formula; system; functional; remark; Maxwellian-averaged ionization rate coefficient at an electron temperature of 2 eV [m³/s]; Maxwellian-averaged ionization rate coefficient at an electron temperature of 3 eV [m³/s]; Maxwellian-averaged ionization rate coefficient at an electron temperature of 5 eV [m³/s]; Maxwellian-averaged ionization rate coefficient at an electron temperature of 10 eV [m³/s]
gaseous HfEt(NMe2); name: (dimethylamido)(ethyl)hafnium; binary-encounter-Bethe (BEB) theory on G0W0 levels//ωB97X-D3(BJ); "not checked against measurements; the spin-orbit correction may lower a closed shell slightly too much"; 2.9e-15; 1.3e-14; 5.1e-14; 1.9e-13
gaseous YCl2(NHtBu); name: (tert-butylamido)dichloroyttrium; binary-encounter-Bethe (BEB) theory on G0W0 levels//ωB97X-D3(BJ); not checked against measurements; 6.3e-16; 5.4e-15; 3.6e-14; 1.8e-13
gaseous LaEt2(OH); name: diethyl(hydroxo)lanthanum; binary-encounter-Bethe (BEB) theory on G0W0 levels//ωB97X-D3(BJ); not checked against measurements; 1.4e-15; 8e-15; 4e-14; 1.7e-13
gaseous nBuSH; name: 1-butanethiol; binary-encounter-Bethe (BEB) theory on G0W0 levels//ωB97X-D3(BJ); not checked against measurements; 4.1e-16; 3.3e-15; 2.2e-14; 1.1e-13